Computed values

When the reaction [C6H6N]* + HfCpCl3 → Cl* + [C6H6N]Hf(C5H5)Cl2 (HfCpCl3 = trichloro(cyclopentadienyl)hafnium) at a full inhibitor layer of aniline (bound by aniline + OH* → C6H6N* + H2O; 4.2 per nm²), less one molecule per cell, on amorphous HfO2 with 6.7 OH per nm² (1.19 nm² cell) is calculated with optB88-vdW//r2SCAN+rVV10 (remark: not checked against measurements; one patch of a glass that a learned potential made), the reaction energy including product desorption, relative to the separated reactants is 0.34 eV.
We ran ωB97M-V//r2SCAN+rVV10 on the reaction N-H* + HfCp(NMe2)3 → N-Hf(C5H5)(NMe2)2* + HNMe2 (HfCp(NMe2)3 = (cyclopentadienyl)tris(dimethylamido)hafnium) on (101) surface of α-cristobalite SiO2 at a coverage of 4.9 NH2 nm⁻² (simulation cell cross-section 1.63 nm²) (remark: not checked against measurements; the slab has a lower form; the surface is metastable, as it has a lower form) and found that its reaction energy with the products still adsorbed, referenced to the separated reactants is -1.07 eV, its reaction energy including product desorption, relative to the separated reactants is -0.73 eV, its reaction energy from the separated reactants to the separated products, with the surface annealed is -0.84 eV and its desorption energy of the gaseous by-product is 0.34 eV.
When the reaction MoO2Cl2 → MoOCl2* + O* at a full inhibitor layer of 1-octanethiol (bound by OctSH → C8H17S* + ½ H2; 5.9 per nm²), less one molecule per cell, on bare Mo(110) (1.54 nm² cell) is calculated with rev-vdW-DF2//r2SCAN+rVV10 (remark: not checked against measurements; the inhibitors move aside, over an unknown barrier; the reference layer relaxed to a lower form), the reaction energy with the products still adsorbed, referenced to the separated reactants is -3.50 eV.
We ran optB88-vdW//r2SCAN+rVV10 on the reaction [C3H4F3S]* + MoO2Cl2 → Cl* + [C3H4F3S]MoO2Cl at a full inhibitor layer of CF3C2H4SH (bound by CF3C2H4SH → C3H4SF3* + ½ H2; 5.6 per nm²) on clean TiN(100) (simulation cell cross-section 1.78 nm²) (remark: not checked against measurements; other bonds change too) and found that its reaction energy including product desorption, relative to the separated reactants is 0.37 eV.
We ran rev-vdW-DF2//r2SCAN+rVV10 on the reaction Ge-H* + Si2H6 → Ge-SiH2(SiH3)* + H2 on Ge(100)-2×1:H, with a single H on every dimer atom (simulation cell cross-section 1.28 nm²) (remark: not checked against measurements; other bonds change too) and found that its reaction energy with the products still adsorbed, referenced to the separated reactants is -0.51 eV, its reaction energy including product desorption, relative to the separated reactants is -0.47 eV and its desorption energy of the gaseous by-product is 0.04 eV.
We ran rev-vdW-DF2//r2SCAN+rVV10 on the reaction N-H* + RuCp2 → N-Ru(C5H5)* + CpH (RuCp2 = bis(cyclopentadienyl)ruthenium) on β-Si3N4(0001) terminated with 6.0 Cl/nm² and 6.0 NH/nm² (simulation cell cross-section 1.50 nm²) (remark: not checked against measurements) and found that its reaction energy including product desorption, relative to the separated reactants is 3.11 eV.
We ran r2SCAN+rVV10 on the reaction Mn(EtCp)2 → Mn(EtCp)* + EtCp* (Mn(EtCp)2 = bis(ethylcyclopentadienyl)manganese) on clean Ru(0001) (simulation cell cross-section 1.01 nm²) (remark: not checked against measurements; the gas's spin state is unsure) and found that its reaction energy with the products still adsorbed, referenced to the separated reactants is -5.25 eV.
When the reaction Si-H* + SnCl4 → Si-SnCl3* + HCl on Si(100)-(2×1), with one H on each dimer atom (1.18 nm² cell) is calculated with rev-vdW-DF2//r2SCAN+rVV10 (remark: not checked against measurements), the reaction energy with the products still adsorbed, referenced to the separated reactants is -0.64 eV and the desorption energy of the gaseous by-product is 0.25 eV.
When the reaction HfCp2Me2 → Hf(C5H5)2Me* + Me* (HfCp2Me2 = bis(cyclopentadienyl)dimethylhafnium) at a full inhibitor layer of acetic acid (bound by AcOH → C2H3O2* + ½ H2; 6.7 per nm²), less one molecule per cell, on bare Cu(111) (1.48 nm² cell) is calculated with rev-vdW-DF2//r2SCAN+rVV10 (remark: not checked against measurements; the inhibitors move aside, over an unknown barrier), the reaction energy with the products still adsorbed, referenced to the separated reactants is 0.82 eV.
We ran r2SCAN+rVV10 on the reaction MoO2Cl2 → MoO2Cl* + Cl* on bare Rh(111) (0.99 nm² cell) (remark: not checked against measurements; r2SCAN+rVV10's magnetism here may be an artefact) and found that its E(adsorbed products) − E(separated reactants), with the surface annealed is -3.19 eV.
When the reaction [C4H9O3P]* + Ru(tmm)(CO)3 → [C4H9O3P]Ru(tmm)(CO)2* + CO (Ru(tmm)(CO)3 = tricarbonyl(trimethylenemethane)ruthenium) at a full inhibitor layer of butylphosphonic acid (bound by BuPO3H2 → PC4H10O3* + H*; 2.8 per nm²), less one molecule per cell, on OH-covered wurtzite CoO(0001) (5.7 bridging OH/nm²) as a model for the native oxide on Co (simulation cell cross-section 1.40 nm²) is calculated with rev-vdW-DF2//r2SCAN+rVV10 (remark: not checked against measurements; this method nearly closes the oxide's gap), the reaction energy with the products still adsorbed, referenced to the separated reactants is 0.68 eV and the reaction energy including product desorption, relative to the separated reactants is 0.77 eV.
When the reaction MoO2Cl2 → MoO2Cl* + Cl* at a full inhibitor layer of butanethiol (bound by BuSH + OH* → C4H9S* + H2O; 5.8 per nm²), less one molecule per cell, on hexagonal La2O3(0001) surface with a hydroxyl density of 10.0 OH/nm² (simulation cell cross-section 1.20 nm²) is calculated with optB88-vdW//r2SCAN+rVV10 (remark: not checked against measurements; in the adsorbed product the ligand only bridges to the surface; the slab has a lower form; the surface has many forms, and lower ones may exist), the reaction energy with the products still adsorbed, referenced to the separated reactants is -0.86 eV.
We ran rev-vdW-DF2//r2SCAN+rVV10 on the reaction GaCl3 → GaCl2* + Cl* at a full inhibitor layer of aniline (bound by aniline + OH* → C6H6N* + H2O; 4.5 per nm²) on amorphous Al2O3 surface with an OH density of 7.2 nm⁻² (simulation cell cross-section 1.11 nm²) (remark: not checked against measurements; in the adsorbed product the ligand only bridges to the surface; one patch of a glass that a learned potential made; the slab has a lower form) and found that its reaction energy with the products still adsorbed, referenced to the separated reactants is 0.23 eV.
When the reaction [C6H6N]* + HfCl4 → Cl* + [C6H6N]HfCl3 at a full inhibitor layer of aniline (bound by aniline + OH* → C6H6N* + H2O; 4.9 per nm²), less one molecule per cell, on OH-terminated wurtzite ZnO(0001) with a bridging hydroxyl density of 5.6 nm⁻² (simulation cell cross-section 1.44 nm²) is calculated with HSE06-D3(BJ)//r2SCAN+rVV10 (remark: not checked against measurements; the polar slab has an unscreened field), the reaction energy including product desorption, relative to the separated reactants is 0.47 eV.
We ran r2SCAN+rVV10 on the reaction WF6 → WF5* + F* at a full inhibitor layer of butanethiol (bound by BuSH → C4H9S* + ½ H2; 6.1 per nm²), less one molecule per cell, on clean W(110) (simulation cell cross-section 1.48 nm²) (remark: not checked against measurements; the inhibitors move aside, over an unknown barrier; the reference layer relaxed to a lower form) and found that its reaction energy with the products still adsorbed, referenced to the separated reactants is -2.52 eV.
We ran optB88-vdW//r2SCAN+rVV10 on the reaction [C4H9S]* + Ru(tmm)(CO)3 → [C4H9S]Ru(tmm)(CO)2* + CO (Ru(tmm)(CO)3 = tricarbonyl(trimethylenemethane)ruthenium) at a full inhibitor layer of butanethiol (bound by BuSH + OH* → C4H9S* + H2O; 4.1 per nm²), less one molecule per cell, on amorphous MoO3 with 4.1 OH per nm² (a model of molybdenum's native oxide) (1.46 nm² cell) (remark: not checked against measurements; one patch of a glass that a learned potential made) and found that its reaction energy with the products still adsorbed, referenced to the separated reactants is 0.26 eV and its reaction energy including product desorption, relative to the separated reactants is 0.20 eV.
We ran rev-vdW-DF2//r2SCAN+rVV10 on the reaction MoCl5 → MoCl4* + Cl* at a full inhibitor layer of trimethoxy(propyl)silane (bound by Si(nPr)(OMe)3 → SiC6H15O3* + ½ H2; 1.4 per nm²), less one molecule per cell, on clean Co(0001) (simulation cell cross-section 1.47 nm²) (remark: not checked against measurements; its electronic state is in doubt; other bonds change too) and found that its reaction energy with the products still adsorbed, referenced to the separated reactants is -4.82 eV.
We ran optB88-vdW//r2SCAN+rVV10 on the reaction HfCl4 → HfCl3* + Cl* at a full inhibitor layer of pyridine (bound by pyridine → pyridine*; 1.9 per nm²) on disordered RuO2 on Ru(0001) with an OH density of 3.8 nm⁻² (ruthenium native-oxide model) (simulation cell cross-section 1.57 nm²) (remark: not checked against measurements; its electronic state is in doubt; one patch of a glass that a learned potential made; the reference layer relaxed to a lower form) and found that its reaction energy with the products still adsorbed, referenced to the separated reactants is -2.89 eV.
When the reaction [C2H5O]* + MoCl5 → Cl* + [C2H5O]MoCl4 at a full inhibitor layer of ethanol (bound by EtOH + OH* → C2H5O* + H2O; 4.5 per nm²), less one molecule per cell, on monoclinic ZrO2(-111), hydroxylated (4.5 bridging OH per nm²) (simulation cell cross-section 1.33 nm²) is calculated with optB88-vdW//r2SCAN+rVV10 (remark: not checked against measurements; in the adsorbed product the ligand only bridges to the surface), the reaction energy with the products still adsorbed, referenced to the separated reactants is -2.06 eV.
We ran r2SCAN+rVV10 on the reaction Ge-H* + Hf(NMe2)4 → Ge-Hf(NMe2)3* + HNMe2 (Hf(NMe2)4 = tetrakis(dimethylamido)hafnium) on Si0.5Ge0.5(100):OH,H with OH on Si and H on Ge in each dimer, alternating sides along the row (simulation cell cross-section 1.22 nm²) (remark: not checked against measurements; one random arrangement of the alloy) and found that its reaction energy with the products still adsorbed, referenced to the separated reactants is -1.42 eV, its reaction energy including product desorption, relative to the separated reactants is -0.46 eV, its reaction energy from the separated reactants to the separated products, with the surface annealed is -0.64 eV and its desorption energy of the gaseous by-product is 0.96 eV.
We ran r2SCAN+rVV10 on the reaction Hf(NEtMe)4 → Hf(NEtMe)3* + NEtMe* (Hf(NEtMe)4 = tetrakis(ethylmethylamido)hafnium) on bare cubic TaN(100), distorted (1.54 nm² cell) (remark: not checked against measurements; a structure isn't fully relaxed; the ideal slab's distortion is peculiar to this cell) and found that its reaction energy with the products still adsorbed, referenced to the separated reactants is -4.25 eV.
When the reaction Ru(EtCp)2 → C14H17Ru* + H* (by C-H scission, on the surface's metal atoms; Ru(EtCp)2 = bis(ethylcyclopentadienyl)ruthenium) at a full inhibitor layer of (dimethylamino)trimethylsilane (bound by SiMe3(NMe2) → SiC5H14N* + ½ H2; 2.0 per nm²), less one molecule per cell, on bare tetragonal W2N(001), of the β-Mo2N type (1.46 nm² cell) is calculated with r2SCAN+rVV10 (remark: not checked against measurements; its electronic state is in doubt; the slab has a lower form), the reaction energy with the products still adsorbed, referenced to the separated reactants is -1.94 eV.